WHf3Se8 (P-6m2), on the lattice of WHf3S8; rSCAN; DOS near EF (about ±0.4 eV) 0.191 states/eV per atom